r2SCAN+U gives MgFeSnO$_4$ [Imma, no. 74] a density of 5.26 g/cm³.
r2SCAN predicts that La5Mg4Sn [P4/mmm] (remark: elastically unstable) has a density of 4.80 g/cm³.
r2SCAN predicts that Ba$_4$LaRu$_3$O$_{12}$ [Cm, no. 8] has a density of 6.45 g/cm³.
r2SCAN+U gives MgMnO$_4$ [C222$_1$, no. 20] a density of 3.33 g/cm³.